compound, method, bulk elastic modulus [GPa]
perovskite GdO3V, r2SCAN+U, 194